Calculated properties

We ran HSEsol on CuCd15Ge15BiAs32 (P-4) and found that its ρ_calc is 5.72 g cm⁻³ and its energy above the convex hull of competing phases is 18 meV/atom.
We ran DFT (r2SCAN) on the ZnNiP (111) surface (P4/nmm) (without spin polarization) and found that its surface energy σ is 0.94 J m⁻².
We ran DFT (r2SCAN) on Ir2Co13 (P-1) and found that its modulus of rigidity (G) is 107 GPa and its Young's modulus is 274 GPa.
We ran DFT (r2SCAN) on Zn7GeRuMo15O56 (P1) (remark: the magnetic order is undecided) and found that its magnetic moment is 0.03 μ_B/atom.
When Th5La2NaCsSb8 (P-3m1) is calculated with r²SCAN+rVV10, the magnetic moment is 0.00 μ_B/atom.
When GaTa4C2 (Cmcm) is calculated with DFT (r2SCAN), the magnetic moment is 0.00 μ_B/atom.
When Pt2MnCr (P4/mmm) is calculated with DFT (r2SCAN), the maximum local moment m_max is 3.91 Bohr magnetons, the spontaneous magnetization is 0.15 T, the absolute value of the spin polarization at EF is 61 % and the energy of the lowest non-ferromagnetic order relative to the ferromagnetic state is -398 meV per magnetic atom.
When SiS2 (P-3c1) is calculated with hybrid DFT (HSE06), the computed direct band gap is 2.38 eV.
We ran DFT (r2SCAN) on W2TaScC4 (R-3m) and found that its atomic volume is 10.9 Å3/atom.
We ran hybrid DFT (HSE06) on Al2CdMgLi2P4 (I-4) and found that its computed direct band gap is 2.19 eV and its computed Eg^SOC is 2.17 eV.
We ran DFT (r2SCAN) on LiScTiO4 (P4122) and found that its ρ_calc is 3.54 g cm⁻³, its energy above the convex hull of competing phases is 46 meV/atom and its atomisation energy per atom is 6.37 eV/atom.
When the Bi2Pd5Hf (001) surface (I4/mmm) (sites: 2) is calculated with RPA, on RPBE's structures, the ΔE_ads of CO at the RPA level is -0.05 eV.